Computed values

A Zn atom (bonded to 4 O; 3.44 Å from the defect) at interstitial H (charge -1; as H on metal; nearest metals In at 1.8 Å, In at 1.9 Å, Ga at 3.1 Å, Ga at 3.2 Å and Zn at 3.4 Å) in amorphous InGaZnO4 was studied in DFT (r2SCAN) (remark: such values missed their lab check; a learned potential made the glass; usually not the lowest form at this charge; includes a lasting rearrangement of the glass; the sign means little, as η is near 1), where its nuclear quadrupole coupling constant C_Q of ⁶⁷Zn equals 25.5 MHz and its quadrupole asymmetry parameter η equals 0.97.